First-principles data

| Compound | Space group | System | Method | Result |
|---|---|---|---|---|
| K2Os(OH)6 | P-1 | - | hybrid DFT (HSE06) | theoretical least direct gap 2.40 eV |
| hexagonal Ca3AuAl3Si2 | P-62m | 197Au Mössbauer spectroscopy | DFT (r2SCAN) | quadrupole splitting (Au) 0.16 mm/s; field gradient Vzz (Au) 1.49 ×10²¹ V/m²; field gradient's asymmetry (Au) 0.00 |
| trigonal RbPtIrO6 | P312 | - | DFT (r2SCAN) | quadrupole coupling size (Ir) 856 MHz; highest NQR line (Ir) 428 MHz |
| monoclinic Pd2Ag2AuIn2 | C2/m | 197Au Mössbauer spectroscopy | DFT (r2SCAN) | quadrupole splitting (Au) -1.74 mm/s; field gradient Vzz (Au) -16.3 ×10²¹ V/m²; field gradient's asymmetry (Au) 0.19 |
| CuFeSe2 | P-42m | - | r2SCAN + spin-orbit coupling | orbital moments (spins along c, Fe) 0.069 μB; orbital moments (spins along a, Fe) 0.070 μB |
| trigonal PbMgHgF6 | P-31c | - | DFT (r2SCAN) | field gradient Vzz (Pb) 0.74 ×10²¹ V/m² |
| Ga4Se3S | P63mc | electrons | r2SCAN + spin-orbit coupling | highest power factor over relaxation time (300 K) 13 ×10¹⁰ W/(m K² s); highest power factor over relaxation time (600 K) 41 ×10¹⁰ W/(m K² s); highest power factor over relaxation time (900 K) 75 ×10¹⁰ W/(m K² s) |
| tetragonal Ba3EuBr4F4 | P4mm | - | r2SCAN+U | Curie temperature 0.064 K; mean field temperature 0.24 K; Curie Weiss temperature 0.24 K; magnon bandwidth 0.058 meV |